trigonal Cd2AsCl (space group P3m1, No. 156), biaxial ε_∥ = -3.6%, (0001) plane; CHGNet 0.3.0 (machine-learned potential) (remark: without LO-TO splitting); top zone-centre optical mode: 157 cm^-1